## (100) surface of Si0.5Ge0.5 whose dimers each carry OH on silicon and H on germanium, on alternate sides of the row, etch step (*Ge)(*GeH)(*Si)Si(OH) + HF(g) → (*Ge)(*GeH)SiF(OH) + *SiH (HF breaking the Si-Si back bond), Si site with initial bond lengths Si–O 1.66 Å, Si–Si 2.36 Å, Si–Ge 2.40 and 2.47 Å, cleavage of the 2.36 Å bond, 1.22 nm² surface cell
r²SCAN+rVV10 results
remark: its k-points omit Γ, so the gap may be too wide; one random arrangement of the alloy
highest occupied level of the slab (before the step, relative to vacuum): -4.73 eV
lowest unoccupied level of the slab (before the step, relative to vacuum): -3.24 eV

## initially clean wurtzite ZnO(10-10) surface after adsorption of 3.0 HF molecules per nm², in-plane supercell area: 1.34 nm2
r²SCAN+rVV10 results
highest occupied level of the slab (relative to vacuum): -7.06 eV
lowest unoccupied level of the slab (relative to vacuum): -5.74 eV

## H-terminated Si(111) (one H per top Si atom) with 5.2 HCl per nm² adsorbed, in-plane supercell area: 1.15 nm2
r²SCAN+rVV10 results
remark: a rebuilt layer, which a real surface needn't reach; this method missed its lab check on level shifts
highest occupied level of the slab (relative to vacuum): -5.61 eV
lowest unoccupied level of the slab (relative to vacuum): -4.17 eV

## low-cristobalite SiO2(101) carrying 4.9 single (Q³) SiOH groups per 100 Å², reaction O-GaMe2* + H → O-GaMe(CH2)* + H2 (hydrogen abstraction by a radical; following O-H* + GaMe3 → O-GaMe2* + CH4; the grafted Ga is bonded to one O and one OH of the surface), computational cell spanning 1.63 nm^2
r²SCAN+rVV10 results
highest occupied level of the slab (after the step, with any gaseous product gone, relative to vacuum): -5.99 eV
lowest unoccupied level of the slab (after the step, with any gaseous product gone, relative to vacuum): -2.87 eV
change in the cell's outward dipole (after the step, with any gaseous product gone, from the surface before the step): 0.00 e Å